{"compound": "reaction GeHF(g) + e⁻ → GeF⁺(g) + H(g) + 2e⁻", "method": "r²SCAN-D4//ωB97X-D3(BJ)", "remark": "not checked against measurements", "E_th (thermochemical, 0 K) [eV]": 10.39}
{"compound": "dissociative (e, 2e) ionization of an isolated (CuBr)2 cluster into CuBr⁺ and CuBr", "method": "B2GP-PLYP-D3(BJ)//ωB97X-D3(BJ)", "remark": "not checked against measurements", "E_th (thermochemical, 0 K) [eV]": 11.91}
{"compound": "ion-pair production in the gas phase (e + ZnClBr → ZnBr⁺ + Cl⁻ + e)", "method": "CCSD(T)//ωB97X-D3(BJ)", "remark": "not checked against measurements", "E_th (thermochemical, 0 K) [eV]": 9.55}
{"compound": "gas-phase dissociative electron attachment e⁻ + TeHMe → TeH + CH3⁻", "method": "PBE0-D3(BJ)//ωB97X-D3(BJ)", "remark": "not checked against measurements", "E_th (thermochemical, 0 K) [eV]": 2.28}
{"compound": "gas-phase dissociative ionization e⁻ + SiH3(CH2Ph) → SiH3⁺ + CH2Ph + 2 e⁻", "method": "ωB97M-V//ωB97X-D3(BJ)", "remark": "not checked against measurements", "E_th (thermochemical, 0 K) [eV]": 11.23}
{"compound": "gas-phase dissociative ionization e⁻ + Hnacnac → CH3NHC(CH2)CHC(CH3)NCH3 + H⁺ + 2 e⁻", "system": "parent molecule: N,N'-dimethyl-2,4-pentanediimine (enamine)", "method": "r²SCAN-D4//ωB97X-D3(BJ)", "E_th (thermochemical, 0 K) [eV]": 17.12}
{"compound": "gas-phase ion-pair formation e⁻ + Hacac → acac⁺ (rearranged) + H⁻ + e⁻", "system": "parent molecule: acetylacetone (enol), acac: the neutral radical of the acetylacetonato ligand", "method": "CCSD(T)//ωB97X-D3(BJ)", "remark": "not checked against measurements", "E_th (thermochemical, 0 K) [eV]": 11.70}
{"compound": "the gas-phase ion-pair formation e⁻ + Mo(MeCp)(NO) → Mo(MeCp)⁺ + NO⁻ + e⁻", "method": "PBE0-D3(BJ)//ωB97X-D3(BJ)", "remark": "not checked against measurements; a ground state's spin is unsure", "E_th (thermochemical, 0 K) [eV]": 8.95}
{"compound": "the gas-phase dissociative ionization e⁻ + Zr(OH) → Zr⁺ + OH + 2 e⁻", "method": "PBE0-D3(BJ)//ωB97X-D3(BJ)", "remark": "not checked against measurements; an atom's spin-orbit lowering may be too small", "E_th (thermochemical, 0 K) [eV]": 11.47}
{"compound": "gas-phase dissociative ionization e⁻ + VMe3 → VMe2⁺ (rearranged) + CH3 + 2 e⁻", "method": "CCSD(T)//ωB97X-D3(BJ)", "remark": "not checked against measurements", "E_th (thermochemical, 0 K) [eV]": 8.98}
{"compound": "the gas-phase dissociative ionization e⁻ + Se(SiMe3)F → Se(SiMe3) + F⁺ + 2 e⁻", "method": "B2GP-PLYP-D3(BJ)//ωB97X-D3(BJ)", "remark": "not checked against measurements", "E_th (thermochemical, 0 K) [eV]": 20.62}
{"compound": "gas-phase dissociative ionization e⁻ + Ir(EtCp)(CO) → Ir(EtCp) + CO⁺ + 2 e⁻", "method": "B2GP-PLYP-D3(BJ)//ωB97X-D3(BJ)", "remark": "not checked against measurements; a ground state's spin is unsure", "E_th (thermochemical, 0 K) [eV]": 17.12}
{"compound": "the gas-phase dissociative ionization e⁻ + AsHBr2 → AsHBr⁺ + Br + 2 e⁻", "method": "r²SCAN-D4//ωB97X-D3(BJ)", "remark": "not checked against measurements", "E_th (thermochemical, 0 K) [eV]": 11.49}
{"compound": "gas-phase dissociative electron attachment e⁻ + FNO2 → FNO⁻ (much stretched) + O", "method": "PBE0-D3(BJ)//ωB97X-D3(BJ)", "remark": "not checked against measurements", "E_th (thermochemical, 0 K) [eV]": 1.85}
{"compound": "InF⁻ + Cl dissociation channel of electron attachment to an isolated InFCl molecule", "method": "ωB97M-V//ωB97X-D3(BJ)", "remark": "not checked against measurements", "E_th (thermochemical, 0 K) [eV]": 1.55}
{"compound": "the gas-phase ion-pair formation e⁻ + [LiCl]2 → LiCl⁺ + LiCl⁻ + e⁻", "method": "PBE0-D3(BJ)//ωB97X-D3(BJ)", "remark": "not checked against measurements", "E_th (thermochemical, 0 K) [eV]": 11.16}
{"compound": "gas-phase dissociative ionization e⁻ + SiH2F(NsBu2) → SiH2(NsBu2) + F⁺ + 2 e⁻", "method": "B2GP-PLYP-D3(BJ)//ωB97X-D3(BJ)", "remark": "not checked against measurements", "E_th (thermochemical, 0 K) [eV]": 23.99}
{"compound": "the gas-phase dissociative electron attachment e⁻ + SnCl2(SMe2) → SnCl2⁻ + Me2S", "method": "r²SCAN-D4//ωB97X-D3(BJ)", "remark": "not checked against measurements", "E_th (thermochemical, 0 K) [eV]": -0.75}
{"compound": "gas-phase ion-pair formation e⁻ + SiMe2(OH)2 → SiMe2(OH)⁺ + OH⁻ + e⁻", "method": "r²SCAN-D4//ωB97X-D3(BJ)", "remark": "not checked against measurements", "E_th (thermochemical, 0 K) [eV]": 10.15}
{"compound": "reaction CrOBr2(g) + e⁻ → CrBr2⁺(g) + O(g) + 2e⁻", "method": "B2GP-PLYP-D3(BJ)//ωB97X-D3(BJ)", "remark": "not checked against measurements; spin-contaminated", "E_th (thermochemical, 0 K) [eV]": 14.13}
{"compound": "gas-phase dissociative electron attachment e⁻ + Al(SiMe3)Cl → Al(SiMe3)⁻ + Cl", "method": "PBE0-D3(BJ)//ωB97X-D3(BJ)", "remark": "not checked against measurements", "E_th (thermochemical, 0 K) [eV]": 3.48}
{"compound": "the gas-phase dissociative ionization e⁻ + SnH2F → SnH2⁺ (as loosely held pieces) + F + 2 e⁻", "method": "PBE0-D3(BJ)//ωB97X-D3(BJ)", "remark": "not checked against measurements", "E_th (thermochemical, 0 K) [eV]": 11.59}
{"compound": "dissociative electron attachment to gas-phase Al(O2CH) giving O2CH⁻ and Al", "method": "ωB97M-V//ωB97X-D3(BJ)", "remark": "not checked against measurements", "E_th (thermochemical, 0 K) [eV]": 2.02}
{"compound": "gas-phase dissociative ionization e⁻ + SnMe3(NSi2H6) → SnMe3⁺ + NSi2H6 + 2 e⁻", "method": "r²SCAN-D4//ωB97X-D3(BJ)", "remark": "not checked against measurements", "E_th (thermochemical, 0 K) [eV]": 9.88}